Simulation summary

crystal; system; method; remark; pKa at 25 °C
deprotonation of [Fe(C2H3O2)(H2O)5]²⁺ in water to give [Fe(C2H3O2)(OH)(H2O)4]⁺ and H⁺; ligand, in any protonation state: acetate; r2SCAN-D4/SMD//B3LYP-D4 with 12 explicit outer waters; "the same calculation in ωB97M-V/SMD missed its lab check; the method's mean absolute error on like measurements is 2.6 log units"; 0.1
aqueous equilibrium [WO2F(OH)2(H2O)]⁻ ⇌ [WO3F(OH)]²⁻ + H2O + H⁺; -; LC-ωPBE-D3(BJ)/SMD//B3LYP-D4 with no outer waters and a literature proton hydration energy; "the same calculation in ωB97M-V/SMD missed its lab check; the method's mean absolute error on like measurements is 4.1 log units"; 11.5
aqueous deprotonation step [Ge(C6H5O7)(OH)2(H2O)]⁻ → [Ge(C6H4O7)(OH)2(H2O)]²⁻ + H⁺; ligand, in any protonation state: citrate; PBE0-D3(BJ)/SMD//B3LYP-D4 with 12 explicit outer waters; "the same calculation in ωB97M-V/SMD missed its lab check; the method's mean absolute error on like measurements is 2.2 log units"; 6.6
solution equilibrium C6H5N3 ⇄ C6H4N3⁻ + H⁺ (solvent: water); ligand, in any protonation state: benzotriazole; ωB97M-V/C-PCM//B3LYP-D4 with no outer waters and a literature proton hydration energy; the same calculation in ωB97M-V/SMD missed its lab check; 10.8